First-principles data

## the gas-phase dissociation TaMe5⁻ → TaMe4 + CH3⁻
ωB97M-V//ωB97X-D3(BJ) results
remark: not checked against measurements; a structure keeps a stray imaginary mode
dissociation energy at 0 K: 2.81 eV

## TaSi2 (tantalum silicide) (No. 180), Ta(i)
r2SCAN + transition-state theory with r2SCAN vibrations results
remark: this method missed its lab check on diffusion in compounds; a lower path may exist
log10 of the defect's own diffusion coefficient in cm²/s at 300 °C (along c): -9.5

## an isolated pair of neutral Ga and Ag atoms, lowest electronic state found, the interaction energy over the bare nuclei's repulsion
scalar-relativistic r2SCAN results
remark: not checked against measurements
screening function (0.7 Å apart): 0.0222
screening function (0.8 Å apart): 0.0156
screening function (0.9 Å apart): 0.0110
screening function (1 Å apart): 0.00779
screening function (1.1 Å apart): 0.00539
screening function (1.2 Å apart): 0.00366

## Rh3Bi2S2 (rhodium bismuth sulfide) (No. 12), r2SCAN-relaxed structure, c < b < a
r2SCAN + Boltzmann transport with a constant mean free path results
remark: not checked against measurements
transverse orbital magnetoresistance Δρ/ρ (averaged over three axes, with field times mean free path at 100 T nm): 1.2 %
transverse orbital magnetoresistance Δρ/ρ (averaged over three axes, with field times mean free path at 1000 T nm): 43 %
longitudinal orbital magnetoresistance Δρ/ρ (averaged over three axes, with field times mean free path at 100 T nm): 0.44 %
longitudinal orbital magnetoresistance Δρ/ρ (averaged over three axes, with field times mean free path at 1000 T nm): 12 %

## alpha-Al2O3 (No. 167), Ge(Al)–V(Al) pair, charge +1, spin 3/2, about C3 symmetry, nucleus: O with 4 Al at 1.86 to 2.04 Å, 2.28 Å from the atom with the most spin, mean of 3 alike
DD-PBE0 on HSE06 geometries results
remark: a state with opposed spins is lower; the ground state is unsure
isotropic ¹⁷O hyperfine coupling a: -12.3 MHz
axial ¹⁷O hyperfine coupling b (A∥ = a + 2b): -7.96 MHz
quadrupole coupling eQVzz/h of ¹⁷O: 3.29 MHz
net spin on the atom (in its Voronoi cell): 0.135 electrons

## the gas-phase dissociation ZrHCl⁻ → ZrH⁻ + Cl
ωB97M-V//ωB97X-D3(BJ) results
remark: not checked against measurements
dissociation energy at 0 K: 5.63 eV

## F-covered monoclinic HfO2(-111), 18.3 F atoms/nm², ligand transfer F* + AlCl(CH3)2 → CH3* + AlFCl(CH3), which hands CH3 to a top Hf atom (originally bonded to 5 F and 3 O), surface unit cell of 1.31 nm²
transition-state theory on rev-vdW-DF2//r2SCAN+rVV10 results
remark: r2SCAN+rVV10 missed its lab check on barriers; a higher saddle may lie on the way; other bonds change too; the barrier may be largely the molecule's release from another site; the products lie above the transition state; the starting site has a lower form; the surface is metastable, as it has a lower form
log10 of the rate of crossing the barrier in s⁻¹ (from the gas at 1 Torr, per free site, 150 °C): -1.0
log10 of the rate of crossing the barrier in s⁻¹ (from the gas at 1 Torr, per free site, 250 °C): -1.0
log10 of the rate of crossing the barrier in s⁻¹ (from the gas at 1 Torr, per free site, 350 °C): -0.9
log10 of the rate constant of crossing the barrier in s⁻¹ (from the adsorbed state, 150 °C): -0.8
log10 of the rate constant of crossing the barrier in s⁻¹ (from the adsorbed state, 250 °C): 1.7
log10 of the rate constant of crossing the barrier in s⁻¹ (from the adsorbed state, 350 °C): 3.3

## diamond cubic Si (Fd-3m), interstitial Fe next to interstitial H, charge +2, spin 3/2, about Cs symmetry, nucleus: Si with 4 Si at 2.34 to 2.36 Å, 4.54 Å from the atom with the most spin
DD-PBE0 on HSE06 geometries results
net spin on the atom (in its Voronoi cell): 0.014 electrons